First-principles data

Within r2SCAN, B trapped at a vacancy in Ru [P63/mmc] (B next to 8 Ru) (remark: not checked against measurements) is found to have a ZPE-uncorrected E<sub>bind</sub>(B_i–vacancy) with attraction taken as positive of 1.77 eV and an E<sub>b</sub> of interstitial B to the vacancy (with ZPE, E<sub>b</sub> > 0 for attraction) of 1.85 eV.